DFT results

* LaLuScMg3 (space group I4/mmm): GGA-PBEsol D(E) averaged from about 0.4 eV below to about 0.4 eV above E_F 1.062 states/eV per atom
* Ca6Mg2CuAg3 (space group I4mm): r²SCAN+SOC D(E) averaged from about 0.4 eV below to about 0.4 eV above E_F 0.690 states/eV per atom, E_mix (ref. Ca3MgAg2 and Ca3MgCu2, both P4/mmm) 4.130 meV/atom
* Cr8NbTa3 (space group P-4m2): r²SCAN D(E) averaged from about 0.4 eV below to about 0.4 eV above E_F 0.969 states/eV per atom
* CuMoNiTi3 (space group I4/mmm), +2% (110) biaxial strain: LDA (VWN) D(E) averaged from about 0.4 eV below to about 0.4 eV above E_F 1.153 states/eV per atom
* AlB2-type zirconium boride (space group P6/mmm): LDA D(E) averaged from about 0.4 eV below to about 0.4 eV above E_F 0.102 states/eV per atom
* Lu2InSn3O6 (space group C2/m), -2% biaxial strain in the (010) plane: HSEsol+SOC D(E) averaged from about 0.4 eV below to about 0.4 eV above E_F 0.109 states/eV per atom, direction-averaged in-plane stress σ_ip (positive for tension) -5.089 GPa
* Mo2Te8TiW (space group Pmm2), pressure: 1.5 GPa: LDA D(E) averaged from about 0.4 eV below to about 0.4 eV above E_F 0.454 states/eV per atom
* W3Ta (space group R-3m): r²SCAN D(E) averaged from about 0.4 eV below to about 0.4 eV above E_F 0.380 states/eV per atom, highest phonon frequency at q = 0 for the cell used in the calculation 207.3 cm⁻¹